## a-Ga-Zn-O (cation ratio Ga:Zn = 1:1), Zn atom (bonded to 4 O; 3.53 Å from the defect) (the higher in coupling of 2 such) at an O vacancy holding one H (charge -1; as H on metal; the missing O was bonded to 2 Ga and 1 Zn; nearest metals Ga at 1.7 Å, Ga at 2.0 Å, Zn at 2.2 Å, Ga at 3.6 Å and Ga at 3.6 Å)
HSE06 on r2SCAN geometries results
remark: such values missed their lab check; a learned potential made the glass; metals trap two of the electrons; the sign means little, as η is near 1
nuclear quadrupole coupling constant C_Q of ⁶⁷Zn: 18.1 MHz

## rock-salt magnesium oxide, N–F defect pair (N(O)–F(O)), charge +1, spin 1/2, about C2 symmetry, nucleus: Mg with 4 O at 2.02 to 2.10 Å, 1 N at 2.10 Å and 1 F at 2.25 Å, 2.1 Å from the atom with the most spin, mean of 2 alike
r2SCAN on HSE06 geometries results
remark: the isotropic part lacks core polarization
²⁵Mg Fermi contact term a_iso: 3.10 MHz
b(²⁵Mg) = (A∥ − a)/2: -0.33 MHz

## the aqueous oxidation of the Si-H bond of Si(SiH3)(SnH3)(OH)-H (a cluster model of SiGeSn) by peracetic acid, 3 further explicit waters, etchant at 1 mol/L, multistep oxidation
LC-ωPBE-D3(BJ)/SMD//B3LYP-D4 results
remark: this method missed its lab check
G(first intermediate, adduct) − G(separated reactants) at 25 °C: 78.3 kJ mol⁻¹
Gibbs free energy of TS2 (2 H transfers) relative to the separated reactants at 25 °C: 70.7 kJ mol⁻¹
free energy of intermediate 2 (an adduct) with respect to the isolated reactants at 25 °C: 30.8 kJ mol⁻¹
Gibbs energy of the third transition state relative to the separated reactants (H-O forms, Si-H breaks, O-O breaks and 3 H transfers, 25 °C): 115.3 kJ/mol

## initially bare Nb(110), after adsorbing 9.8 N per nm², 0.92 nm² cell
RPBE//r2SCAN+rVV10 results
remark: a rebuilt layer, which a real surface needn't reach; r2SCAN+rVV10 missed its lab check on level shifts
E_vac − E_F: 3.60 eV
work function shift with respect to the unmodified surface: -0.79 eV